{"formula": "ordered Ga0.5Al0.5N", "sg": "P3m1", "case": "(0001) biaxial strain, ε_∥ = +3%, ε_⊥ = 0", "xc": "GGA-PBEsol", "strain energy [meV per atom]": 28.08, "avg. in-plane stress (+ = tension) [GPa]": 13.02}
{"formula": "cubic InAs", "sg": "F-43m", "case": "+2% equibiaxial strain in (110)", "xc": "AM05", "strain energy [meV per atom]": 7.193, "avg. in-plane stress (+ = tension) [GPa]": 1.985}
{"formula": "Ti2VWSi8", "sg": "C222", "case": "-3% equibiaxial strain in (001)", "xc": "CHGNet 0.3.0 (machine-learned potential)", "strain energy [meV per atom]": 18.69, "avg. in-plane stress (+ = tension) [GPa]": -7.878}
{"formula": "MgRuSn4", "sg": "I4/mcm", "case": "-2.4% equibiaxial strain in (001)", "xc": "PET-OMat-S (machine-learned potential)", "strain energy [meV per atom]": 12.09, "avg. in-plane stress (+ = tension) [GPa]": -3.650}